Within PET-MAD-S 1.6 (machine-learned potential), Ta3Zn (Pm-3n) is found to have a formation energy of 0.02 eV/atom.
Within MACE-MPA-0 (machine-learned potential), ScNi2Al5 (Immm) is found to have a formation energy of -0.48 eV/atom.
Sn2H2Cl4 (P21/c) was studied in HSE06+D3(BJ) (remark: doubtful: it includes the strain energy of another functional's geometry), where its formation energy equals -0.63 eV/atom.
Within SevenNet-l3i5 (machine-learned potential), CsKMoOF5 (Imm2) (+2% biaxial strain in the (010) plane) is found to have a volume of 22.2 Å³/atom.